α-cristobalite SiO2(101) surface with 4.9 single silanol groups per nm², band of the O-H stretch of hydrogen-bonded OH bonded to Si (one mode per cell) at the reacting site after the step Zr-O-H* + HfCl4 → Zr-O-HfCl3* + HCl (earlier: ZrCl4 binds at O-H and loses Cl as HCl, then H2O replaces the grafted group's Cl with OH, releasing HCl (three times)), A_cell = 1.6 nm² by rev-vdW-DF2 (remark: such values missed their lab check in r2SCAN+rVV10; the product may have lower forms) => harmonic normal-mode frequency 3402 1/cm